crystal & space group & functional & remark & result \\
\hline
CaNi2O4 & I41/amd & r2SCAN+U & - & mean Ni spin moment together with the spin it induces in its surroundings 1 μ_B \\
triclinic HgMnI$_{3}$ & P$\bar{1}$ & r2SCAN+U+rVV10 & - & mean Mn spin moment together with the spin it induces in its surroundings 5 μ_B \\
La2EuH8 & Immm & r2SCAN+U & - & mean Eu spin moment together with the spin it induces in its surroundings 6.99 μ_B \\
triclinic TlFeTc$_{2}$O$_{8}$ & P$\bar{1}$ & DFT (r2SCAN) & - & mean Fe spin moment together with the spin it induces in its surroundings 2.99 μ_B \\
trigonal CsHgRuCl$_{6}$ & P312 & r2SCAN+rVV10 & - & mean Ru spin moment together with the spin it induces in its surroundings 1 μ_B \\
La4Ge2Sb & I-42d & DFT (r2SCAN) & - & mean La spin moment together with the spin it induces in its surroundings 0.14 μ_B \\
triclinic MnCr$_{2}$VO$_{6}$ & P1 & DFT (r2SCAN) & - & mean Mn spin moment together with the spin it induces in its surroundings 4.6 μ_B; mean V spin moment together with the spin it induces in its surroundings 1.13 μ_B \\
hexagonal Sc$_{6}$CoP$_{2}$ & P$\bar{6}$2m & DFT (r2SCAN) & - & mean Co spin moment together with the spin it induces in its surroundings 3.62 μ_B \\
orthorhombic Ca$_{3}$MnN$_{3}$ & Cmcm & DFT (r2SCAN) & - & mean Mn spin moment together with the spin it induces in its surroundings 1.95 μ_B \\
Sr4MgFe2O6S2 & P-4m2 & DFT (r2SCAN) & - & mean Fe spin moment together with the spin it induces in its surroundings 4.8 μ_B \\
V2NiGa & P4/mmm & DFT (r2SCAN) & With all its spins parallel, the crystal lies 42 meV per spin above this order in r2SCAN, which is far less than in the model. So its spins don't follow the model, and none of these values can be relied on & mean V spin moment together with the spin it induces in its surroundings 1.32 μ_B \\
orthorhombic AgPdPtO$_{4}$ & Imma & DFT (r2SCAN) & - & mean Pd spin moment together with the spin it induces in its surroundings 1 μ_B \\
trigonal SrSnIrO$_{6}$ & P$\bar{3}$1c & DFT (r2SCAN) & - & mean Ir spin moment together with the spin it induces in its surroundings 2.83 μ_B \\
K2NiO2 & I4/mmm & r2SCAN+U & - & mean Ni spin moment together with the spin it induces in its surroundings 2 μ_B \\
NiCO3 & R-3c & r2SCAN+U & - & mean Ni spin moment together with the spin it induces in its surroundings 2 μ_B \\
tetragonal SrFe$_{2}$C$_{2}$ & I4/mmm & DFT (r2SCAN) & With all its spins parallel, the crystal lies 55 meV per spin above this order in r2SCAN, which is far less than in the model. So its spins don't follow the model, and none of these values can be relied on & mean Fe spin moment together with the spin it induces in its surroundings 1.27 μ_B \\
Ca2CrMoO6 & P21/c & r2SCAN+U & - & mean Cr spin moment together with the spin it induces in its surroundings 3 μ_B; mean Mo spin moment together with the spin it induces in its surroundings 1 μ_B \\
orthorhombic YMnInS$_{3}$ & Cmcm & DFT (r2SCAN) & - & mean Mn spin moment together with the spin it induces in its surroundings 4.88 μ_B \\
LiNbO3-type MnSnO$_{3}$ & - & r2SCAN+U & - & mean Mn spin moment together with the spin it induces in its surroundings 5 μ_B \\
monoclinic Ag$_{2}$VF$_{6}$ & P2$_{1}$/c & r2SCAN+U & - & mean V spin moment together with the spin it induces in its surroundings 1 μ_B \\
triclinic BaAg$_{2}$OsBr$_{8}$ & P$\bar{1}$ & r2SCAN+rVV10 & - & mean Os spin moment together with the spin it induces in its surroundings 2 μ_B \\
hexagonal ScFeP & P$\bar{6}$2m & DFT (r2SCAN) & - & mean Fe spin moment together with the spin it induces in its surroundings 1.39 μ_B \\
monoclinic Sr$_{2}$CrSbO$_{6}$ & P2$_{1}$/c & r2SCAN+U & - & mean Cr spin moment together with the spin it induces in its surroundings 3 μ_B \\
cubic NiInCr$_{4}$S$_{8}$ & F$\bar{4}$3m & DFT (r2SCAN) & - & mean Ni spin moment together with the spin it induces in its surroundings 1.03 μ_B; mean Cr spin moment together with the spin it induces in its surroundings 2.95 μ_B \\